According to LDA, a (11-20) slab of ordered In0.5Al0.5As0.5Sb0.5 (P3m1, No. 156) (4.3 Å thin film) has an electron affinity of 4.0 eV. At the LDA level, a (110) slab of BrCs3I2 (P4/mmm, No. 123) (12.5 Å thin film) shows an electron affinity of 1.8 eV. At the HSE06@PBE level, a (100) slab of GeHfO4 (Cmmm, No. 65) (6.6 Å thin film) shows an electron affinity of 6.2 eV. At the PBE level, a sheet of SnGeBi2Sb2Te8 (remark: doubtful) shows an electron affinity of 4.3 eV.